Computed values

Pb3Sn2SeSTe3 (No. 5); PBEsol; volume per atom 30.0 Å^3/atom